| Formula | Space group | System | Theory | Remark | Result |
|---|---|---|---|---|---|
| Si(111) with every top Si atom bearing a single F | - | etch step (*Si)3Si• + CH3Cl(g) → (*Si)3SiCl + CH3(g) (the dangling bond taking Cl from CH3Cl), surface area of 1.15 nm² per cell | HSE06-D3(BJ)//r²SCAN+rVV10 with a ωB97M-V cluster correction | not checked against measurements | adsorption energy before reaction (negative if bound) -0.32 eV; reaction energy (from the separated reactants to the separated products) -0.49 eV; reaction energy (from the separated reactants to the adsorbed products, before desorption) -0.58 eV; desorption energy of the gaseous product 0.10 eV |
| wurtzite GaN | P63mc | B on N's site, charge +4, B relaxed off the site, like an interstitial beside a vacancy, no free-carrier scattering, averaged over directions | HSE06 (partly with r²SCAN force constants) + T-matrix and Boltzmann transport | the same calculation in r2SCAN missed its lab check on dopants that give free carriers; the defect's scattering is probably a little low; rough, as it's largely extrapolated to long waves; from a small supercell, whose images affect the defect strongly; the force constants are rough | lattice thermal conductivity at 300 K (1e21 defects/cm³) 18.1 W/(m K) |
| α-cristobalite SiO2(101) with 4.9 single silanols per nm² | - | band of the Si-O stretch of OH bonded to Si (mixed with the motion of the slab's own bonds; bend of OH bonded to Si; the higher in wavenumber of 2 such; one mode per cell), 1.6 nm² cell | rev-vdW-DF2 | - | mean length of the stretching bonds 1.644 Å |
| the gas-phase dissociation SnCl3(OAc) → SnCl3 + OAc | - | - | B2GP-PLYP-D3(BJ)//ωB97X-D3(BJ) | not checked against measurements | bond dissociation energy at 0 K 3.59 eV |
| low-density amorphous structure of InGaZnO4 at 5.53 grams per cubic centimetre | - | O atom (bonded to 2 Ga and 1 Zn; 2.49 Å from the defect) at interstitial H (charge -1; as a hydroxyl; nearest metals Ga at 2.4 Å, Zn at 2.5 Å, Zn at 2.5 Å, Zn at 2.9 Å and Ga at 3.1 Å) | LAK on r²SCAN geometries | such values missed their lab check; a learned potential made the glass; it may ionize in a larger cell; metals trap two of the electrons, and in HSE06 such forms are almost never as stable as charge +1; includes a lasting rearrangement of the glass | quadrupole coupling C_Q of ¹⁷O 5.07 MHz |
| the gas-phase protolysis Rh(acac)3 + HCl → Rh(acac)2Cl + Hacac | - | Hacac: acetylacetone (enol), acac: acetylacetonate | transition-state theory with Eckart tunneling on ωB97M-V//ωB97X-D3(BJ) | this method missed its lab check on rates | log10 of the reaction probability per collision (100 °C, high-pressure limit) -17.1; log10 of the reaction probability per collision (200 °C, high-pressure limit) -14.3; log10 of the reaction probability per collision (300 °C, high-pressure limit) -12.5; log10 of the reaction probability per collision (400 °C, high-pressure limit) -11.2 |
| transfer of the cyclic CH2CHCHCHCHCH ligand from adsorbed Ru(cyclo[CH2CHCHCHCHCH])(C6H6) to the Ru(10-11) surface, giving Ru(C6H6)* and cyclo[CH2CHCHCHCHCH]* | - | - | r²SCAN+rVV10//rev-vdW-DF2 | this method puts whole depositions too far uphill | reaction energy (each species adsorbed separately) -0.19 eV |
| amorphous indium gallium oxide with an atomic In:Ga ratio of 1:1 | - | O atom (neighbours In at 2.11 Å (which has 7 O), In at 2.13 Å (5 O), In at 2.17 Å (4 O), In at 2.27 Å (7 O); 2.96 Å from the defect) at an O vacancy (charge +1; the missing O was bonded to 3 In and 1 Ga; nearest metals In at 2.1 Å, In at 2.2 Å, In at 2.5 Å, Ga at 3.2 Å and Ga at 3.2 Å) | LAK on r²SCAN geometries | a learned potential made the glass; this form is never the stable one in HSE06 | net s spin on the atom (in its PAW sphere) 0.008 electrons; net p spin on the atom (in its PAW sphere) 0.059 electrons |
| step with initial state cyclo[C(CCH)CCCHCH]* and final state CHCC(C)CHCHC* on Ir (211) | - | - | r²SCAN+rVV10//rev-vdW-DF2 | the same calculation in rev-vdW-DF2 missed its lab check | activation barrier from the adsorbed reactant 0.91 eV |
| N_O defect in a-In-Ga-Zn-O with a cation ratio of In:Ga:Zn = 1:2:1 | - | at the oxygen position bound to zinc at 1.93, 1.94 and 2.01 Å and to gallium at 2.02 Å before defect formation | DD-PBE0 | a learned potential made the glass; not checked against measurements, and a related check on crystals missed; a single hole may be bound too weakly; one site in one model | effective correlation energy U 0.16 eV |
| orthorhombic Pca2_1 ZrO2 doped with Sn on 6.25% of the cation sites, with uncompensated vacancies on 1.56% of the O sites | - | unstressed, one Zr30Sn2O63 SQS, uniform polarization inversion, SA-type oxygen displacement across the cation planes, Pbcm structure on the path | r²SCAN+rVV10 | - | mean travel of the anions relative to the cations 0.701 Å; effective charge of an anion over its travel -2.06 e |
| non-crystalline In–Ga–Zn oxide with [In]:[Ga]:[Zn] = 1:3:6 | - | Zn atom (bonded to 4 O; to 5 O without the defect; 3.78 Å from the defect) at an O vacancy holding one H (charge -1; as H on metal; the missing O was bonded to 2 Ga and 2 Zn; nearest metals Ga at 1.3 Å, Zn at 1.8 Å, Zn at 2.0 Å, Zn at 3.1 Å and Ga at 3.6 Å) | LAK on r²SCAN geometries | such values missed their lab check; a learned potential made the glass; metals trap two of the electrons, and in HSE06 such forms are almost never as stable as charge +1; includes a lasting rearrangement of the glass | quadrupole coupling C_Q of ⁶⁷Zn -13.7 MHz |
| aqueous [TiOCl3(OH)]²⁻ | - | distorted square pyramidal, singlet | ωB97M-V/SMD//B3LYP-D4 with no outer waters | - | intrinsic atomic orbital charge on Ti 1.18 e; mean intrinsic atomic orbital charge per Cl ligand -0.63 e; intrinsic atomic orbital charge on the hydroxide ligand -0.54 e; intrinsic atomic orbital charge on the oxo ligand -0.74 e; intrinsic atomic orbital charge on the most positive H 0.380 e |
| intermediate in the aqueous oxidation of the Si-Si bond of Si(SiH3)(NH2)(OH)-SiH3 (a cluster model of silicon with nitrogen) by HO2⁻ | - | 3 further explicit waters, etchant at 1 mol/L, multistep oxidation; at this point: adduct | B3LYP-D4/C-PCM | - | Si-Si distance (bond to the leaving group) 2.385 Å |
| zinc-blende InP | F-43m | interstitial W | HSE06 | a lower state may be missing; a further charge may be stable; this method missed its lab check | lowest stable charge 0.00 e |
| gaseous BEt3 | - | - | PBE0-D3(BJ) | - | dipole moment 0.01 D; HOMO energy -7.89 eV; theoretical HOMO-LUMO gap 7.68 eV; zero-point energy 523.2 kJ/mol; standard entropy at 298 K 398 J/(mol K); harmonic wavenumber of the strongest infrared band 3110 cm-1 |